compound  functional  remark  energy of the highest point on the proposed path relative to the adsorbed reactant [eV]
the reaction SiI2CH2CHCH2* → SiICH2CHCH2* + I* on Si-terminated MnP-type RhSi(011) (axes b < a < c)  r2SCAN+rVV10//rev-vdW-DF2  the same calculation in rev-vdW-DF2 missed its lab check; no saddle, as the path falls straight to the products  0.16